At the r²SCAN level, orthorhombic LaTaO4 shows a density of 7.76 g/cm³, an E_compound − E_competing phases of -49 meV per atom and an atomisation energy per atom of 7.39 eV/atom.
According to r²SCAN+rVV10, trigonal CaSb4Te7 in P-3m1 has a density of 5.98 g/cm³, an E_compound − E_competing phases of 21 meV per atom and an atomisation energy per atom of 2.98 eV/atom.